{"compound": "orthorhombic GaAlAs2", "space_group": "Pmn21, orthorhombic", "system": "(100) surface plane, 6.0 Å thick", "method": "HSE06@PBE", "electron affinity [eV]": 4.66}